Simulation summary

Formula  System  Functional  Remark  Result
amorphous SiO2 surface with an OH density of 4.1 nm⁻²  reaction O-H* + Ru(acac)2(CO)2 → O-Ru(acac)(CO)2* + Hacac (Ru(acac)2(CO)2 = bis(acetylacetonato)dicarbonylruthenium) at a full inhibitor layer of acetic acid (bound by AcOH + OH* → C2H3O2* + H2O; 3.4 per nm²), less one molecule per cell,, 1.45 nm² cell, gas at 10 Pa  transition-state theory on optB88-vdW//r2SCAN+rVV10  not checked against measurements; one patch of a glass that a learned potential made; the slab has a lower form; with estimated vibrations  Arrhenius E_a of the reaction from the adsorbed state at 250 °C 1.29 eV; log10 of the rate constant from the adsorbed state in s⁻¹ at 250 °C -1.1; base-10 logarithm of the reverse rate coefficient in s⁻¹ at 250 °C 6.7; Arrhenius activation energy for desorption of the gaseous product at 250 °C 1.01 eV; log10[k_des(product) (s⁻¹)] at 250 °C 9.2; log10 γ (γ = reaction probability per collision) at 250 °C -8.5
amorphous Si3N4 with 4.3×10¹⁴ cm⁻² NH2 and 4.3×10¹⁴ cm⁻² NH  reaction N-H* + Ru(EtCp)2 → N-Ru(EtCp)* + EtCpH (Ru(EtCp)2 = bis(ethylcyclopentadienyl)ruthenium) at a full inhibitor layer of benzotriazole (bound by benzotriazole + NH2* → C6H4N3* + NH3; 3.4 per nm²), 1.16 nm² cell, gas at 10 Pa  transition-state theory on HSE06-D3(BJ)//r2SCAN+rVV10  not checked against measurements; a structure isn't fully relaxed; from a constrained structure, not a true saddle; its edge-sharing tetrahedra may be unusually reactive; one patch of a glass that a learned potential made; the slab has a lower form; with estimated vibrations  Arrhenius E_a of the reaction from the adsorbed state at 250 °C 6.67 eV; log10 of the rate constant from the adsorbed state in s⁻¹ at 250 °C -51.3; log10 γ (γ = reaction probability per collision) at 250 °C -63.5
amorphous HfO2 surface with an OH density of 6.7 nm⁻²  reaction O-H* + SiMe2(tBu)(NMe2) → O-SiMe2(tBu)* + HNMe2 (SiMe2(tBu)(NMe2) = (tert-butyl)(dimethylamino)dimethylsilane), 1.19 nm² cell, gas at 10 Pa  transition-state theory on r2SCAN+rVV10  this method missed its lab check on sticking probabilities; one patch of a glass that a learned potential made  Arrhenius E_a of the reaction from the adsorbed state at 250 °C 1.38 eV; log₁₀ of the Arrhenius prefactor for the surface reaction starting from the adsorbed state, in s⁻¹, at 250 °C 11.0; log10 of the rate constant from the adsorbed state in s⁻¹ at 250 °C -2.3; base-10 logarithm of the reverse rate coefficient in s⁻¹ at 250 °C -4.5; log10 γ (γ = reaction probability per collision) at 250 °C -11.2
amorphous Al2O3 surface with an OH density of 7.2 nm⁻²  reaction O-H* + Si3H8 → O-SiH(SiH3)2* + H2, 1.11 nm² cell, gas at 10 Pa  transition-state theory on ωB97M-V//r2SCAN+rVV10  r2SCAN+rVV10 missed its lab check on sticking probabilities; a higher saddle may lie on the way; includes a surface proton's move; one patch of a glass that a learned potential made; other bonds change too; the slab has a lower form  Arrhenius E_a of the reaction from the adsorbed state at 250 °C 1.11 eV; log10 of the rate constant from the adsorbed state in s⁻¹ at 250 °C 0.7